DFT results

## tetragonal Sc2ZnSn in P4/mmm
SevenNet-l3i5 (machine-learned potential) results
remark: doubtful: it relaxed to a cell whose proportions differ from the given one's by over 8%
bulk modulus: 66 GPa

## rhombohedral PdCo3 in R-3m
MACE-MPA-0 (machine-learned potential) results
bulk modulus: 188 GPa

## orthorhombic SnGe9 in Imm2
MACE-MPA-0 (machine-learned potential) results
bulk modulus: 67 GPa

## orthorhombic FeGeSi in Cmmm
PET-OMat-S (machine-learned potential) results
bulk modulus: 140 GPa